- V2 W1 (No. 164): LDA average DOS within approximately ±0.2 eV of the Fermi level 1.176 states/eV per atom, Fermi velocity averaged over the Fermi surface 3.522 10⁵ m/s
- Ba1 Sn1 Sr1 (No. 216): PBEsol ΔHf -0.59 eV atom⁻¹
- C2H3AgClN (P21/m): r2SCAN (remark: doubtful: it includes the strain energy of another functional's geometry) ΔHf -0.10 eV atom⁻¹
- Be1 Cd2 Hg1 Te4 (No. 121): TPSSh computed Eg 1.38 eV
- Mg4NbPN6 (Cm): PET-OMAD-S (machine-learned potential) bulk modulus K 137 GPa
- Al1 As1 Ga2 N2 (No. 44): mBEEF atomic volume 14.3 A^3/atom
- Sb2Se2Te (C2/m): r²SCAN+D3(BJ) computed Eg 0.51 eV
- Al2 C3 Ta1 (No. 164), using the Zr2TaC3 cell parameters: rev-vdW-DF2 computed Eg 0.00 eV